{"compound": "zinc-blende AlAs", "space_group": "F-43m", "system": "interstitial Mg, charge +2", "method": "r2SCAN", "radial distance R of the 4 nearest As atoms from Mg [Å]": 2.52, "radial force constant k_r between Mg and each of its 4 nearest As neighbours [eV/Å²]": 4.7, "radial distance R of the 6 nearest Al atoms from Mg [Å]": 2.97, "radial force constant k_r between Mg and each of its 6 nearest Al neighbours [eV/Å²]": 1.9}